adlayer of NH3 on Al/Cu-terminated η2-CuAl(001) (axes b < c < a), surface cell area 1.23 nm²; harmonic free energies on RPBE//rev-vdW-DF2 (remark: not checked against measurements; rough, and ignores reactions); steady coverage at thermodynamic equilibrium under 10 Pa NH3 at 200 °C: 0.0 per nm²; steady coverage at thermodynamic equilibrium under 10 Pa NH3 at 300 °C: 0.0 per nm²; steady coverage at thermodynamic equilibrium under 10 Pa NH3 at 400 °C: 0.0 per nm²